DFT results

[harmonic transition-state theory on r2SCAN+rVV10//rev-vdW-DF2] CH3CH2I(ads) → CH3CHI(ads) + H(ads) on Me-amd-precovered (2.5 nm⁻²) Rh(111), 1.57 nm² cell, Me-amd: N,N'-dimethylacetamidinate (remark: the same calculation in rev-vdW-DF2 missed its lab check on clean surfaces' barriers; the barrier may be too high, as the path starts above the reactants' lowest state; any barrier to entering the layer is left out; the slab's lower magnetic state isn't used): log10(reaction probability per collision from the gas) at 300 °C, site blocking by the layer ignored = -1.7